Simulation summary

[r²SCAN] Hf2AgZn16 (R3m): formation energy = -0.13 eV/atom
[r²SCAN] Ba4Ir (I41/amd): formation energy = -0.18 eV/atom
[r²SCAN] BaNiSn3 (Pmn21): formation energy = -0.41 eV/atom
[r²SCAN+rVV10] Pt4InBi12 (Im-3): formation energy = -0.16 eV/atom